* 4H-SiC slab with a bare (11-20) face, S atom (in SH; bonded to H, and to Si of the surface) of reacted H2S (split into SH (on Si) and H (on C)), θ = 0.93 nm⁻²: PBEsol ΔSCF on r2SCAN+rVV10 geometries (remark: its lab check passed, but had no case like this; other products may be lower) S 2p3/2 binding energy (referenced to the vacuum level of the adsorbate-free surface, calibrated to one measured line) 167.17 eV
* bare In0.5Ga0.5As(110), S atom (bonded to 2 H, and to Ga of the surface) of intact adsorbed H2S, coverage 0.69 per nm²: HSE06 ΔSCF on r2SCAN+rVV10 geometries (remark: its lab check passed, but had no case like this; the alloy is an ordered stand-in) S 2p3/2 binding energy (referenced to the vacuum level of the adsorbate-free surface, calibrated to one measured line) 168.45 eV
* fluorinated monoclinic HfO2(-111), with 18.3 F per nm², S atom (bonded to 2 H, and to Hf of the surface) of intact adsorbed H2S, coverage 0.76 per nm²: HSE06 ΔSCF on r2SCAN+rVV10 geometries (remark: its lab check passed, but had no case like this; the surface is metastable, as it has a lower form; a bond of the surface opens) S 2p3/2 binding energy (referenced to the vacuum level of the adsorbate-free surface, calibrated to one measured line) 170.56 eV
* clean NiSi(010) (Pnma setting, b the shortest axis), S atom (bonded to 2 O, and to Ni of the surface) of intact adsorbed SO2, θ = 0.89 nm⁻²: RPBE ΔSCF on r2SCAN+rVV10 geometries (remark: its lab check passed, but had no case like this; the thin slab distorts; the surface is metastable, as it has a lower form) S 2p3/2 BE (vs. EF, one-point calibration to experiment) 164.68 eV
* bare Cu(111), S atom (bonded to 4 F, and to Cu of the surface) of intact adsorbed SF4, coverage 1.14 per nm²: RPBE ΔSCF on r2SCAN+rVV10 geometries (remark: its lab check passed, but had no case like this) S 2p3/2 BE (vs. EF, one-point calibration to experiment) 167.68 eV
* Si4O5N2 on Si(001), added S atom (bonded to 1 H at 1.33 Å and 1 Si at 2.13 Å with an angle of 93°; 0.4 Å into the amorphous Si4O5N2 from the interface) at a Si dangling bond (backed by three Si, a model of the Pb1 centre) with added SH (charge 0; 0.4 Å into the Si from the interface) in a stack: r2SCAN ΔSCF on HSE06 geometries (remark: atoms' shifts narrowly missed their lab check; one small model of the interface) Si-VBM-referenced S 2p3/2 binding energy Eb with single-line calibration to experiment 161.71 eV
* Ge(100)-(2×1), with one SH and one H on each dimer, and every SH on the same side of the row, surface S atom (bonded to Ge, and to Hf of the adsorbate; accepting an H bond from S; 0.1 Å below the adsorbate-free surface's top heavy atom) beside the adsorbed product of the step S-H* + HfCl4 → S-HfCl3* + HCl, coverage 0.78 per nm²: HSE06 ΔSCF on r2SCAN+rVV10 geometries (remark: its lab check passed, but had no case like this; the product may have lower forms) S 2p3/2 binding energy (referenced to the vacuum level of the adsorbate-free surface, calibrated to one measured line) 166.27 eV